First-principles data

[PBE0-D3(BJ)//ωB97X-D3(BJ)] gaseous BH3(py), name: trihydrido(pyridine)boron (remark: not checked against measurements): vertical ionization energy = 9.45 eV, adiabatic ionization energy = 8.26 eV, vertical electron affinity = 0.27 eV, adiabatic electron affinity = 0.59 eV, anion vertical detachment energy = 0.67 eV